When CdCl<sub>2</sub> (cadmium chloride) in R-3m, #166 is calculated with DFT (LDA) (remark: doubtful: it includes the strain energy of another functional's geometry), the formation energy is -1.25 eV/atom. Measurements on it find a formation enthalpy of -389 kJ/mol (C19, 298 K).